Crystal & Space group & System & Method & Remark & ω$_{max}$(Γ) [1/cm] \\
\hline
C$_{2}$Si & P3m1 & -2.4% isotropic strain within the (0001) plane & DFT-PBE & without LO-TO splitting & 1119 \\
GeBiScTe4 & - & sheet & DFT-r2SCAN & without LO-TO splitting & 232 \\
TiWGe & P-62m & - & PET-OMat-S (machine-learned potential) & without LO-TO splitting & 302 \\
HfZrTiN$_{3}$ & P3m1 & - & SevenNet-0 (machine-learned potential) & without LO-TO splitting & 541 \\
ScGa$_{2}$AlO$_{6}$ & R3 & - & DFT-PBEsol & without LO-TO splitting & 673 \\
CuAu-type InGaAs$_{2}$ & - & under 6 GPa pressure & DFT (LDA) & without LO-TO splitting & 283 \\
SrNi$_{2}$As$_{2}$ & I4/mmm & +3% isotropic strain within the (001) plane & PET-MAD-S 1.6 (machine-learned potential) & without LO-TO splitting & 221 \\
La2PbSnO6 & R-3 & - & DFT-PBEsol & without LO-TO splitting & 589 \\